gaseous SiH3(NEtMe), name: (ethylmethylamino)silane by ωB97M-V//ωB97X-D3(BJ) (remark: not checked against measurements) → vertical ionization energy 8.41 eV, adiabatic ionization energy 7.96 eV
polar orthorhombic (Pca21) Hf0.5Zr0.5O2 with Mg on 3.12% of the cation sites and compensating vacancies on 1.56% of the O sites, (111) film at 0% biaxial strain, one quasi-random Zr16Hf15MgO63 cell, lowest unconstrained path found for polarization reversal in 32 formula units by r2SCAN+rVV10 (remark: not checked against measurements; its saddle is one of uniform reversal) → switching barrier 45.3 meV per formula unit
Al in Fm-3m, suspended 0.45 nm diameter [100]-oriented nanowire, 4 atoms per period by DFT-r2SCAN (remark: magnetic here, unlike the bulk, perhaps spuriously; another spin state competes) → density of states at the Fermi level (broadened, with the Fermi level inside its gap) 0.0592 states/(eV atom)
amorphous Ga2O3, O atom (bonded to 3 Ga at 1.91 to 1.96 Å), defect-free, quenched sample 4 by HSE06 on r2SCAN geometries (remark: such values missed their lab check; a learned potential made the glass) → quadrupole coupling C_Q of ¹⁷O 5.02 MHz